Computed values

HgBe12S13 (R3)
functional: r²SCAN
frequency of the most intense Raman mode above 50 cm⁻¹: 345 cm-1
differential Raman cross-section per unit volume of the most intense peak above 50 cm⁻¹: 99.2 10⁻⁹ per cm and steradian
total Raman efficiency S_tot for shifts above 50 cm⁻¹ without LO lines: 522.7 10⁻⁹ per cm and steradian
area of the most intense Raman band as a percentage of the total spectral area: 19 %
ω_max(Γ) without LO-TO splitting: 621 cm-1